Crystal	Space group	Case	Functional	Remark	Result
oxygen vacancy (V_O) close to the interface between amorphous HfO2 and amorphous In3GaZn2O8	-	2.0 Å into the amorphous In3GaZn2O8 from interface 2, total charge 0, reaction: the O vacancy + H2 → 2 H on its cations	r²SCAN + harmonic transition-state theory	one path at one site in one model; only one step of a longer route, starting from an intermediate; only H's modes are counted; no tunnelling; not checked against measurements	kinetic isotope effect on the forward rate, hydrogen over deuterium (at 125 °C) 3.2; kinetic isotope effect on the forward rate, hydrogen over deuterium (at 400 °C) 2.4; kinetic isotope effect on the reverse rate, hydrogen over deuterium (at 125 °C) 2.2; kinetic isotope effect on the reverse rate, hydrogen over deuterium (at 400 °C) 1.7
bare hexagonal La2O3(0001)	-	ordered monolayer of the sulfonic acid C10H5F17O3S (R-SO3H → RSO3* + H*, R = 1H,1H,2H,2H-perfluorodecyl, H* on a surface anion), 2.49 molecules per nm², 1 per cell	optB88-vdW on rev-vdW-DF2 geometries	this kind of calculation missed its lab check; such changes were mostly too negative; includes a rearrangement of the surface	change in work function on coating (the step in the vacuum level, with no band bending) -0.35 eV
cubic yttrium(III) oxide	Ia-3, No. 206	Sb at the Y position (Sb_Y), 6-fold O-coordinated Y site, mean distance 2.28 Å, total magnetic moment 0 μB for q = -2 and 1 μB for q = -3	r²SCAN	it has rearranged away from the named sites; one charge is never the lowest (negative U); one charge would lose its carrier to a band; such values missed their lab check	relaxation energy (charge -2, from the geometry of charge -3) 1.90 eV
MgCp2 adsorbed on GaN(0001), with NH2 on three in four of the top Ga atoms and NH3 on the rest	-	adsorbed as the whole molecule, 0.95 per square nanometre	ωB97M-V//r²SCAN+rVV10	not checked against measurements; the slab has an unscreened polarization field	adsorption energy (negative if bound) -0.57 eV